Computed values

substitutionally Si-doped InAlP2 (P-4m2, 3.12% of P sites, 6.8×10²⁰ cm⁻³) (ordered alloy, periodically repeated neutral dopants, lattice constants fixed at the undoped r2SCAN values, no SOC) was studied in LAK on r2SCAN geometries (remark: not checked against measurements), where its CBM energy of the doped crystal relative to the pristine CBM, after alignment at the host cores equals 0.016 eV, its band-unfolding weight of the CBM state equals 99 %, its proportion of the CBM wavefunction residing on Si equals 0.8 % and its spin splitting at the bottom of the conduction band (E_minority − E_majority) equals 0.014 eV.
substitutionally Ge-doped InAlP2 (P-4m2, 6.25% of P sites, 1.4×10²¹ cm⁻³) (ordered alloy, periodically repeated neutral dopants, lattice constants fixed at the undoped r2SCAN values, no SOC) was studied in LAK on r2SCAN geometries (remark: not checked against measurements; its carriers are neither clearly free nor bound), where its CBM energy of the doped crystal relative to the pristine CBM, after alignment at the host cores equals 0.041 eV, its band-unfolding weight of the CBM state equals 99 %, its proportion of the CBM wavefunction residing on Ge equals 1.5 % and its spin splitting at the bottom of the conduction band (E_minority − E_majority) equals 0.023 eV.
Within HSE06 on r2SCAN geometries, Be-substituted 4H-SiC (P63mc, dopant concentration 7.6×10²⁰ cm⁻³, 1.56% of Si positions) (dopants: neutral and periodic, site: hexagonal, neighbors: 4 C, lattice: undoped r2SCAN, site symmetry: 3m, SOC: off) (remark: not checked against measurements; another form is close in energy, and other methods may prefer it; its carriers are neither clearly free nor bound) is found to have a CBM energy of the doped crystal relative to the pristine CBM, after alignment at the host cores of 0.062 eV, a band-unfolding weight of the CBM state of 99 %, a proportion of the CBM wavefunction residing on Be of 0.2 % and a spin splitting at the bottom of the conduction band (E_minority − E_majority) of 0.011 eV.
diamond (space group Fd-3m) doped with 1.56 at.% substitutional indium on carbon sites (2.8×10²¹ atoms/cm³) (regularly spaced neutral dopants, constrained to the pristine r2SCAN cell, no SO coupling) was studied in TASK on r2SCAN geometries (remark: not checked against measurements; its carriers are neither clearly free nor bound), where its CBM energy of the doped crystal relative to the pristine CBM, after alignment at the host cores equals 0.060 eV, its band-unfolding weight of the CBM state equals 88 %, its proportion of the CBM wavefunction residing on In equals 3.1 % and its spin splitting at the bottom of the conduction band (E_minority − E_majority) equals 0.024 eV.
ZnSe:Cu (F-43m, [Cu] = 1.4×10²¹ cm⁻³, 6.25% of the Zn sublattice) (regularly spaced neutral dopants, constrained to the pristine r2SCAN cell, no SO coupling) was studied in LAK on r2SCAN geometries (remark: not checked against measurements; its carriers are neither clearly free nor bound), where its CBM energy of the doped crystal relative to the pristine CBM, after alignment at the host cores equals 0.072 eV, its band-unfolding weight of the CBM state equals 99 %, its proportion of the CBM wavefunction residing on Cu equals 1.9 % and its spin splitting at the bottom of the conduction band (E_minority − E_majority) equals 0.013 eV.
Within r²SCAN, Mg-substituted 4H-SiC (P63mc, dopant concentration 7.6×10²⁰ cm⁻³, 1.56% of Si positions) (neutral impurity under periodic boundary conditions, cubic-like (k) site surrounded by 4 C, site-symmetry group 3m, cell held at the undoped r2SCAN lattice, without spin-orbit coupling) (remark: not checked against measurements; another form is close in energy, and other methods may prefer it) is found to have a CBM energy of the doped crystal relative to the pristine CBM, after alignment at the host cores of 0.037 eV, a band-unfolding weight of the CBM state of 99 %, a proportion of the CBM wavefunction residing on Mg of 0.2 % and a spin splitting at the bottom of the conduction band (E_minority − E_majority) of 0.006 eV.
Within r²SCAN, Sb-doped GaN (P63mc, 6.25% of N sites substituted, 2.7×10²¹ cm⁻³) (regularly spaced neutral dopants, constrained to the pristine r2SCAN cell, no SO coupling) (remark: not checked against measurements) is found to have a CBM energy of the doped crystal relative to the pristine CBM, after alignment at the host cores of -0.074 eV, a band-unfolding weight of the CBM state of 78 % and a proportion of the CBM wavefunction residing on Sb of 0.9 %.
AlAs (space group F-43m) doped with 3.4×10²⁰ cm⁻³ Si occupying 1.56% of the As sublattice (regularly spaced neutral dopants, constrained to the pristine r2SCAN cell, no SO coupling) was studied in r²SCAN (remark: not checked against measurements; its carriers are neither clearly free nor bound), where its CBM energy of the doped crystal relative to the pristine CBM, after alignment at the host cores equals 0.019 eV, its band-unfolding weight of the CBM state equals 100 % and its proportion of the CBM wavefunction residing on Si equals 0.4 %.
carbon-doped 2H-WS2 (P63/mmc) at a doping level of 7.7×10²⁰ atoms/cm³ (2.08% S-site substitution) (layered bulk, periodic dopants (q = 0), undoped r2SCAN+rVV10 cell, w/o SOC) was studied in r2SCAN on r2SCAN+rVV10 geometries (remark: not checked against measurements), where its CBM energy of the doped crystal relative to the pristine CBM, after alignment at the host cores equals 0.073 eV, its band-unfolding weight of the CBM state equals 91 % and its proportion of the CBM wavefunction residing on C equals 0.4 %.